Computed values

With r2SCAN+rVV10, we obtain for Ti2BiRbO6 [P4/mmm] a wavenumber of the softest optical phonon of 56 1/cm, a maximum zone-center phonon frequency with LO-TO splitting of 1009 1/cm and a total width of the hyperbolic bands of 452 1/cm.
With r2SCAN+rVV10, we obtain for Hf3Cl10 [C2/m] a wavenumber of the softest optical phonon of 26 1/cm and a maximum zone-center phonon frequency with LO-TO splitting of 377 1/cm.
With r2SCAN+rVV10, we obtain for SnCsIBr2 [P4/mbm] a wavenumber of the softest optical phonon of -22 1/cm and a maximum zone-center phonon frequency with LO-TO splitting of 152 1/cm.
Calculations on Ag4TlTe3 [P4/mmm] with r2SCAN yield a wavenumber of the softest optical phonon of 22 1/cm, a maximum zone-center phonon frequency without the nonanalytic correction of 137 1/cm and a frequency ω for in-phase motion of thallium and its periodic copies of 22 1/cm.
With r2SCAN+rVV10, we obtain for SnCaS2 [I4_1/amd] a wavenumber of the softest optical phonon of -80 1/cm and a maximum zone-center phonon frequency with LO-TO splitting of 312 1/cm.
With r2SCAN+rVV10, we obtain for TiLi2Cl6 [C2/m] a wavenumber of the softest optical phonon of 91 1/cm, a maximum zone-center phonon frequency with LO-TO splitting of 437 1/cm, a total width of the hyperbolic bands of 192 1/cm and a lowest polar phonon frequency of 119 1/cm.
With r2SCAN+rVV10, we obtain for TlGaSe2 [I4/mcm] a wavenumber of the softest optical phonon of 19 1/cm, a maximum zone-center phonon frequency with LO-TO splitting of 276 1/cm and a total width of the hyperbolic bands of 78 1/cm.
Calculations on BiSeI [Pmmn] with r2SCAN+rVV10 yield a wavenumber of the softest optical phonon of 9 1/cm and a maximum zone-center phonon frequency with LO-TO splitting of 163 1/cm.
With r2SCAN+rVV10, we obtain for KAlF4 [Cmcm] a wavenumber of the softest optical phonon of 85 1/cm, a maximum zone-center phonon frequency with LO-TO splitting of 794 1/cm and a total width of the hyperbolic bands of 371 1/cm.
Calculations on half-Heusler SnPtZr with r2SCAN+rVV10 yield a wavenumber of the softest optical phonon of 168 1/cm and a maximum zone-center phonon frequency with LO-TO splitting of 210 1/cm.
With r2SCAN+rVV10, we obtain for ScLiSe2 [R-3m] a wavenumber of the softest optical phonon of 132 1/cm, a maximum zone-center phonon frequency with LO-TO splitting of 344 1/cm and a total width of the hyperbolic bands of 41 1/cm.
Calculations on Sn2BeF6 [C2] with r2SCAN+rVV10 yield a wavenumber of the softest optical phonon of 72 1/cm, a maximum zone-center phonon frequency with LO-TO splitting of 890 1/cm and a total width of the hyperbolic bands of 441 1/cm.
Calculations on BaAg2SiSe4 [I-42m] with r2SCAN+rVV10 yield a wavenumber of the softest optical phonon of -15 1/cm and a maximum zone-center phonon frequency with LO-TO splitting of 428 1/cm.
With r2SCAN+rVV10, we obtain for AlScSe3 [C2/m] a wavenumber of the softest optical phonon of 40 1/cm, a maximum zone-center phonon frequency with LO-TO splitting of 446 1/cm, a total width of the hyperbolic bands of 175 1/cm and a lowest polar phonon frequency of 92 1/cm.
With r2SCAN+rVV10, we obtain for BaCaNCl [R3m] a wavenumber of the softest optical phonon of 93 1/cm, a maximum zone-center phonon frequency with LO-TO splitting of 482 1/cm and a total width of the hyperbolic bands of 267 1/cm.
Calculations on β-Ga2O3 [C2/m] with r2SCAN+rVV10 yield a wavenumber of the softest optical phonon of 111 1/cm, a maximum zone-center phonon frequency with LO-TO splitting of 796 1/cm and a total width of the hyperbolic bands of 498 1/cm.